Simulation summary

r²SCAN-D4/SMD//B3LYP-D4 predicts that the transformation of Sn(OH)3(OGa(OH)2(H2O)) into Ga(OH)3(H2O) and SnF(OH)3 by reaction with HF under aqueous conditions (1 M in pure H2O, no dissociation, no explicit solvent waters) (remark: checked against only a few measurements; the continuum hydrates HF too weakly) has a ΔG at 25 °C of -25.0 kJ mol⁻¹.

harmonic transition-state theory on optB88-vdW//rev-vdW-DF2 predicts that the CH2CCHC(CH2)O* → CH2CCHCCH2* + O* step on the Si-terminated PtSi(011) slab (axes b < a < c) (remark: the same calculation in rev-vdW-DF2 missed its lab check on barriers; the surface itself rearranges) has a log10 of the site-normalized backward rate constant in s⁻¹ at unit coverages, 300 °C of 2.1.

HSE06 on r²SCAN geometries predicts that germanium-doped R3m InGaZnO4 with a dopant concentration of 3.1×10²¹ cm⁻³ (25% of the indium sites) (Ga and Zn on separate crystal planes, periodically arranged neutral dopants, cell fixed to the undoped r2SCAN one, spin-orbit interaction omitted) (remark: not checked against measurements) has an electron–dopant coupling strength (RMS matrix element × cell volume, Δk = 1.12 Å⁻¹, 2.69 eV from the CB edge) of 18 eV Å³.

rev-vdW-DF2 gives the reaction Ir(cyclo[CCHCHCHCH])* → Ir* + cyclo[CCHCHCHCH]* on Al/Ir-terminated IrAl(110) a breaking Ir-C bond distance at the TS of 2.63 Å, a magnitude of the imaginary vibrational wavenumber at the saddle point, slab kept rigid of 129 1/cm, a q_ads(TS), net Bader charge of -1.55 e and a ZPE correction to Ea,fwd of -0.06 eV.

LAK + Boltzmann transport with a constant mean free path predicts that YRe4Si2 (P42/mnm, No. 136) (r2SCAN-optimized geometry) (remark: the same calculation in r2SCAN missed its lab check; so anisotropic that a polycrystal's value can lie far from the mean) has an effective carrier density derived from the magnitude of the averaged Hall coefficient at 295 K of 7.88 ×10²² cm⁻³ and a μH/λ at 295 K (mean free path λ in nm) of 0.468 cm²/(V s).

PBEsol (partly with r²SCAN force constants) + T-matrix and Boltzmann transport predicts that the Mo(Al) defect in AlN (q = +1, S = 2/2, without phonon–carrier scattering, n_def = 1×10²⁰ cm⁻³) (remark: the same calculation in r2SCAN missed its lab check on dopants that give free carriers; the defect's scattering is probably a little low; leaves out scattering by the defect's spin or reorientation) has an avg. phonon-defect relaxation rate 1/τ_def (f = 2 THz) of 3.5 ns⁻¹, an avg. phonon-defect relaxation rate 1/τ_def (f = 3 THz) of 220 ns⁻¹, an avg. phonon-defect relaxation rate 1/τ_def (f = 4 THz) of 150 ns⁻¹, an avg. phonon-defect relaxation rate 1/τ_def (f = 6 THz) of 99 ns⁻¹, an avg. phonon-defect relaxation rate 1/τ_def (f = 8 THz) of 91 ns⁻¹ and an avg. phonon-defect relaxation rate 1/τ_def (f = 12 THz) of 81 ns⁻¹.

B3LYP-D4/C-PCM predicts that the aqueous Ge–Sn oxidation reaction between H2O2 and the GeH2(OH)–SnH3 molecular cluster model of GeSn (3 additional explicit water molecules, 1 M etchant, single-step oxidation) (remark: this method missed its lab check; B3LYP-D4 and ωB97M-V disagree, so the saddle may be misplaced) has a Gibbs free energy rise ΔG (25 °C, between the two barrier-defining points of ωB97M-V) of 117.7 kJ mol⁻¹.

BEEF-vdW on rev-vdW-DF2 geometries predicts that an ordered monolayer of the aminosilane C16H37NSi (O-H* + R-SiMe2(NMe2) → O-SiMe2R* + HNMe2, R = dodecyl) on α-quartz SiO2(0001) with a surface concentration of geminal silanols of 9.7 × 10¹⁴ cm⁻² (molecules packed at 1.95 per nm², 2 to a cell) (remark: not checked against measurements) has a SAM formation energy per molecule vs the unfunctionalized surface and gas-phase precursor (negative if exothermic) of -1.31 eV.

RPBE on rescaled rev-vdW-DF2 geometries predicts that the δ-Ni2Si(100) slab in which one Ni atom 0.7 Å below the Ni-terminated surface is replaced by Ti (unit cell with b < a < c) (remark: the same calculation in rev-vdW-DF2 missed its lab check on pure metals; the clean slab may be magnetic; a host atom moved far off its site) has a substitution energy of Ti for Ni relative to solid Ti and ferromagnetic bulk Ni of 0.57 eV.

ωB97M-V/SMD//B3LYP-D4 with no outer waters predicts that the aqueous conversion of [Ce(C2HO4)(H2O)7]²⁺ (capped square antiprismatic, doublet, ligand bound by 2 carboxyl O, protonated at carboxyl O) to [Ce(C2HO4)(H2O)6]²⁺ (dodecahedral, doublet, ligand bound by 2 carboxyl O, protonated at carboxyl O) (balanced by liquid water; ligand, in any protonation state: oxalate) (remark: not checked against measurements) has a standard Gibbs energy change at 25 °C of -4.6 kJ mol⁻¹.

r²SCAN gives the Re(Si) defect in α-Si3N4 (6c Wyckoff site, 4 N neighbors, mean distance 1.74 Å) (remark: this charge state isn't settled) a QTAIM charge of the Re atom with the defect in the -3 charge state of 0.77 e and a QTAIM charge of the Re atom with the defect in the -4 charge state of 0.32 e.

rev-vdW-DF2//r²SCAN+rVV10 predicts that the reaction [C4H10O3P]H* + Hf(NMe2)4 → [C4H10O3P]Hf(NMe2)3* + HNMe2 (Hf(NMe2)4 = tetrakis(dimethylamido)hafnium) at a full inhibitor layer of butylphosphonic acid (bound by BuPO3H2 + OH* → PC4H10O3* + H2O; 4.5 per nm²) on hydroxylated ZrO2(-111) in the monoclinic phase, with 4.5 bridging OH/nm² (1.33 nm² supercell) (remark: not checked against measurements; a product has no bond to the surface, and might desorb; other bonds change too; the reference layer relaxed to a lower form; the separated products may be too high) has a reaction energy from the separated reactants to the separated products of -0.64 eV.

CCSD(T)//ωB97X-D3(BJ) predicts that the gas-phase dissociative ionization e⁻ + BCl2(OiPr) → BCl(OiPr) + Cl⁺ + 2 e⁻ (remark: not checked against measurements) has a minimum energy thermochemically required for the reaction at 0 K of 18.03 eV.

HSE06 on r²SCAN geometries gives a Ga atom (bonded to 4 O; 3.19 Å from the defect) at an O vacancy holding one H (charge -1; as H on metal; the missing O was bonded to 2 In and 1 Ga; nearest metals In at 1.4 Å, In at 2.1 Å, Ga at 2.7 Å, Ga at 3.2 Å and Zn at 3.2 Å) in low-density amorphous InGaZnO4 (5.53 g/cm³) (remark: such values missed their lab check; a learned potential made the glass; it may ionize in a larger cell; metals trap two of the electrons, and in HSE06 such forms are almost never as stable as charge +1) a ⁷¹Ga NMR quadrupolar coupling parameter C_Q of -11.7 MHz.

r²SCAN+rVV10 on rescaled rev-vdW-DF2 geometries gives near-surface H diffusion into the Al-terminated Al3Ta(110) slab (initial state: most stable subsurface site down to 2.15 Å, final state: most stable site 2.15–5 Å deep, moving atom: the most weakly adsorbed of 7 H per cell (10.0 nm⁻²), others remain adsorbed) (remark: not checked against measurements; a lower route may have been missed) an overall electronic energy barrier (w/o ZPVE) of 1.09 eV.

ωB97M(2)//PBE0-D3(BJ) gives the gas-phase reaction AlEt2Cl + H2O → AlEtCl(OH) + C2H6 (remark: not checked against measurements) an enthalpy of reaction at 298 K of -146.3 kJ mol⁻¹.

optB88-vdW//rev-vdW-DF2 gives Ti(NH2)F on the mixed nitrogen/titanium-terminated TiN (100) surface (remark: the same calculation in rev-vdW-DF2 missed its lab check) a ΔE_form (ref. Ti(s), HF(g), NH3(g), H2(g)) of -3.08 eV.

r²SCAN+rVV10 predicts that a top Hf atom (originally bonded to 6 F) carrying 1 SCH3 (the surface has 1 F fewer) on HfF4(100) (1.52 nm² cell) has a Bader charge q of the hafnium atom of 2.79 e, a total ligand charge from Bader analysis of -0.47 e, a Hf atom outward displacement of 0.04 Å, a shortest Hf-surface bond distance, d_min of 2.02 Å and a number of bonds still linking the Hf atom to the surface of 4.

r²SCAN+rVV10 predicts that one Ne atom in low-k organosilicate glass (SiCOH) with a 1:1 CH3:Si ratio (Si22C22O33H66 supercell) (at the bottleneck of one simulation cell, centered 1.87 Å from the nearest atom of the unperturbed glass, shortest guest–host contact Ne···H 2.29 Å) (remark: not checked against measurements; the glass is a bond-switching model; the gas only turns or shifts at the saddle) has an activation energy of permeability (peak of the lowest-barrier path across the glass, gas-phase reference) of 0.01 eV, a migration barrier from the lowest-energy site to the highest saddle point on the most favorable path through the glass of 0.15 eV and a zero-point energy (ZPE) correction to the energy barrier for permeation of 0.01 eV.

r²SCAN predicts that Y-doped polar orthorhombic Hf0.5Zr0.5O2 (Pca2₁) with Y on 6.25% of cation sites and charge-compensating vacancies on 1.56% of O sites (ε = +1% (biaxial), (001) film, Hf15Zr15Y2O63 SQS supercell, uniform P reversal, spacer and polar layers trading places) (remark: not checked against measurements) has a polarization reversal barrier of 25.5 meV per formula unit, an energy of the switched state relative to the initial state, with the dopant sites unchanged of 12.3 meV per formula unit and a spontaneous polarization Ps (half the switched charge along c) of 42.9 μC/cm².

transition-state theory on optB88-vdW//r²SCAN+rVV10 gives the reaction C4H9S* → C4H8 + SH* at a full inhibitor layer of butanethiol (bound by BuSH → C4H9S* + ½ H2; 5.7 per nm²) on bare Ru(0001) surface (1.57 nm² supercell) (remark: r2SCAN+rVV10 missed its lab check on layers' densities and losses; a lower path may exist; the product isn't quite the equation's; with estimated vibrations) a log10 of the reverse rate constant in s⁻¹ at 250 °C of 3.5.

r²SCAN+rVV10 predicts that the band of the scissor of SiH2 bonded to Cl and Sn (one mode per cell) at the reacting site after the step SiH2Cl2(g) → SiH2Cl* + Cl* (at the two atoms of one dimer (bare Si and bare Sn)) on (001) face of silicon (2×1 structure, rest of the surface covered with H) (cell area 2.4 nm²) (remark: not checked against measurements; this method's intensities are noisy on Si and Ge, and weak ones by twofold or more; the product may have lower forms) has a surface-normal component of the infrared intensity per cell of 23 km/mol.

rev-vdW-DF2//r²SCAN+rVV10 gives trisilylamine adsorbed on bare anatase TiO2(101) (molecularly adsorbed at 0.86 per nm²) (remark: not checked against measurements; at best metastable, as a reacted form is lower in r2SCAN+rVV10) an adsorbate binding energy Eb (more negative = stronger binding) of -0.75 eV.

HSE06-D3(BJ) on r²SCAN+rVV10 geometries gives monolayer WS2 supported by a polar CuInP2S6 monolayer (2x2 on 1x1, misfit strain in the polar layer, its P away from WS2, Cu-free side at the interface) (remark: not checked against measurements) an electrostatic potential offset of the upper vacuum from the lower vacuum of -0.492 V.